DFT results

HfN on 2.4 nm HfO2 and 0.5 nm SiO2, oxygen plane with 2 C and 1 N
functional: Tsu-Esaki tunnelling with the PBEsol/HSE06 barrier and PBEsol band mass
common logarithm of the gate leakage current per unit area: -4.85 A/cm²